PBEsol on r2SCAN geometries predicts that one impact of a neutral 50 eV Ar atom on (100)-oriented Si slab with a 2×1 reconstruction and every dimer atom singly terminated by H (incident along the normal, aimed at a point 0.1 Å from the middle of the widest gap between the top atoms, on a line that passes 1.91 Å from Si 1.2 Å below the top and 0.15 Å from Si 2.5 Å below the top, slab at 0 K, at the moment of the greatest force on the projectile) (remark: not checked against measurements; one trajectory, not a mean) has an E_pot − E_pot(slab at rest, projectile at ∞) of 23.30 eV. HSE06 hybrid DFT predicts that a Si atom (bonded to 3 O at 1.61 to 1.67 Å and 1 Si at 2.37 Å; 1.1 Å from the defect's centre; 2.1 Å into the amorphous SiO2 from the interface) at an O vacancy (charge -2; 2.0 Å into the amorphous SiO2 from the interface) in a stack of SiO2/4H-SiC(11-20) stack (remark: one small model of the interface; its carriers may lie in a trap of the stack's own; the defect has rebonded away from its first site) has a ground-state IAO charge of Si of 1.39 e. r2SCAN+rVV10 gives the etch step (*NH)(*O)Si(OH)2 + H2O(g) + H2O(g) → (*NH)Si(OH)3 + *OH + H2O(g) (H2O breaking the Si-O back bond, with a second H2O as the proton's relay; once the site has reacted with 1 H2O) on Si2N2O (amorphous, surface groups per nm²: 1.7 NH2, 3.4 OH, 3.4 NH) (at the Si that starts bonded to O at 1.62, O at 1.63, O at 1.66 and N at 1.71 Å, whose 1.66 Å bond breaks, 1.18 nm² cell) (remark: not checked against measurements; one patch of a glass that a learned potential made; one site of one small amorphous model; the surface is metastable, as it has a lower form) a co-adsorption energy of the two reactant molecules (negative if bound) of -1.59 eV and an overall reaction energy at the best site identified (reactants and products both separated) of -0.21 eV. HSE06 on r2SCAN geometries predicts that an O atom (neighbours Zn at 1.88 Å (which has 2 O), Zn at 1.89 Å (4 O), Zn at 1.93 Å (4 O); 3.45 Å from the defect) at an O vacancy holding one H (charge 0; as H on metal; the missing O was bonded to 1 Ga and 3 Zn; nearest metals Ga at 2.0 Å, Zn at 2.0 Å, Zn at 2.5 Å, Zn at 2.5 Å and Zn at 2.8 Å) in amorphous Ga-Zn mixed oxide with a molar Ga-to-Zn ratio of 1:2 (remark: a learned potential made the glass; this form is never the stable one in HSE06) has a s-projected atomic spin population (PAW sphere) of 0.013 electrons and a p-orbital spin population in the atom's PAW sphere of 0.107 electrons.